First-principles data

InGaZnO<sub>4</sub> in the amorphous phase, O atom (of those within 4 Å) whose 1s level changes most at an O vacancy holding one H (charge -1; with two electrons trapped on metals) / r2SCAN ΔSCF (remark: not checked against measurements; a learned potential made the glass; some sites may ionize in a larger cell; some sites aren't minima in HSE06; some sites include a lasting rearrangement of the glass; most sites are probably less stable than at charge +1) / O 1s XPS BE shift variability between sites (1 SD, n = 47) 0.49 eV
amorphous In-Zn oxide (In:Zn = 1:3), hydroxyl's O at interstitial H (charge +1) / r2SCAN ΔSCF (remark: a learned potential made the glass; some sites include a lasting rearrangement of the glass) / O 1s XPS BE shift variability between sites (1 SD, n = 15) 0.33 eV
In-Ga-Zn oxide (amorphous, 4:1:1 metal atomic ratio), O atom (of those within 4 Å) whose 1s level changes most at an O vacancy (charge +2) / HSE06 ΔSCF on r2SCAN geometries (remark: not checked against measurements; a learned potential made the glass; some sites include a lasting rearrangement of the glass) / O 1s XPS BE shift variability between sites (1 SD, n = 16) 0.34 eV
In-Ga-Zn oxide (amorphous, 1:4:1 metal atomic ratio), O atom (of those within 4 Å) whose 1s level changes most at an O vacancy holding one H (charge -1; with two electrons trapped on metals) / r2SCAN ΔSCF (remark: not checked against measurements; a learned potential made the glass; some sites may ionize in a larger cell; some sites include a lasting rearrangement of the glass; most sites are probably less stable than at charge +1) / O 1s XPS BE shift variability between sites (1 SD, n = 6) 0.35 eV